Computed values

Ti2NbCrC3 (space group Cm) was studied in PET-OMat-S (machine-learned potential), where its G_Hill equals 127.0 GPa, its VRH Young's modulus equals 315.6 GPa, its polycrystalline Poisson's ratio ν (Hill average) equals 0.243, its speed of sound (longitudinal, polycrystalline) equals 8.051 km s⁻¹, its S-wave velocity of the polycrystalline material equals 4.694 km s⁻¹ and its elastic-constant Debye temperature TD equals 689.0 K. BaPb2Te2Se (space group Immm) (lattice parameters set to SrPb2Te2Se values) was studied in r²SCAN, where its G_Hill equals 20.37 GPa, its VRH Young's modulus equals 53.81 GPa, its polycrystalline Poisson's ratio ν (Hill average) equals 0.321, its speed of sound (longitudinal, polycrystalline) equals 3.268 km s⁻¹ and its S-wave velocity of the polycrystalline material equals 1.679 km s⁻¹. ordered AgZnAl0.5Ga0.5Se3 (space group P1) was studied in PET-OMAD-S+D3(BJ) (machine-learned potential), where its G_Hill equals 20.37 GPa, its VRH Young's modulus equals 55.34 GPa, its polycrystalline Poisson's ratio ν (Hill average) equals 0.358, its speed of sound (longitudinal, polycrystalline) equals 4.073 km s⁻¹, its S-wave velocity of the polycrystalline material equals 1.915 km s⁻¹ and its elastic-constant Debye temperature TD equals 226.2 K. Within PET-OMat-S (machine-learned potential), SrFeAl2 (space group P21/m) is found to have a G_Hill of 30.08 GPa, a VRH Young's modulus of 73.27 GPa, a polycrystalline Poisson's ratio ν (Hill average) of 0.218, a speed of sound (longitudinal, polycrystalline) of 4.662 km s⁻¹, a S-wave velocity of the polycrystalline material of 2.800 km s⁻¹ and an elastic-constant Debye temperature TD of 332.3 K. Within MACE-MPA-0 (machine-learned potential), Fe4CoAl2 (space group R-3m) is found to have a G_Hill of 85.17 GPa, a VRH Young's modulus of 215.1 GPa, an elastic modulus C11 of 294.0 GPa, an elastic modulus C12 of 105.3 GPa, an elastic modulus C13 of 66.04 GPa and an elastic modulus C33 of 299.1 GPa. Fe4Pt2Au3 (space group Imm2) was studied in PET-OMat-S (machine-learned potential), where its G_Hill equals 42.03 GPa, its VRH Young's modulus equals 113.2 GPa, its polycrystalline Poisson's ratio ν (Hill average) equals 0.346, its speed of sound (longitudinal, polycrystalline) equals 3.464 km s⁻¹, its S-wave velocity of the polycrystalline material equals 1.680 km s⁻¹ and its elastic-constant Debye temperature TD equals 228.3 K. Within r²SCAN, CdSnCl6 (space group R-3) is found to have a G_Hill of 15.98 GPa, a VRH Young's modulus of 40.31 GPa, an elastic modulus C11 of 44.19 GPa, an elastic modulus C12 of 13.14 GPa and an elastic modulus C13 of 21.22 GPa. ordered Ga0.5Al0.5P0.75Sb0.25 (space group Cm) was studied in GFN1-xTB (tight binding), where its G_Hill equals 34.14 GPa, its VRH Young's modulus equals 87.87 GPa, its polycrystalline Poisson's ratio ν (Hill average) equals 0.287, its empirically predicted hardness HV equals 5.155 GPa, its speed of sound (longitudinal, polycrystalline) equals 5.556 km s⁻¹ and its S-wave velocity of the polycrystalline material equals 3.037 km s⁻¹. Within MACE-MPA-0 (machine-learned potential), ordered Hg0.25Cd0.75S0.25Te0.75 (space group R3m) is found to have a G_Hill of 12.86 GPa, a VRH Young's modulus of 34.45 GPa, an elastic modulus C11 of 57.33 GPa, an elastic modulus C12 of 26.67 GPa, an elastic modulus C13 of 22.49 GPa and an elastic modulus C33 of 63.53 GPa. Within SevenNet-l3i5 (machine-learned potential), Y2Fe2In (space group Cmmm) is found to have a G_Hill of 25.03 GPa, a VRH Young's modulus of 67.25 GPa, a polycrystalline Poisson's ratio ν (Hill average) of 0.343, a speed of sound (longitudinal, polycrystalline) of 4.074 km s⁻¹, a S-wave velocity of the polycrystalline material of 1.989 km s⁻¹ and an elastic-constant Debye temperature TD of 240.3 K. Within SevenNet-l3i5 (machine-learned potential), SrAuAg (space group C2/m) is found to have a G_Hill of 13.73 GPa, a VRH Young's modulus of 37.70 GPa, a polycrystalline Poisson's ratio ν (Hill average) of 0.372, a speed of sound (longitudinal, polycrystalline) of 2.842 km s⁻¹, a S-wave velocity of the polycrystalline material of 1.282 km s⁻¹ and an elastic-constant Debye temperature TD of 145.3 K. Within PET-OMAD-S (machine-learned potential), La2Cu2PbSn (space group P-6m2) is found to have a G_Hill of 31.68 GPa, a VRH Young's modulus of 82.00 GPa, an elastic modulus C11 of 127.6 GPa, an elastic modulus C12 of 61.10 GPa, an elastic modulus C13 of 46.47 GPa and an elastic modulus C33 of 70.16 GPa.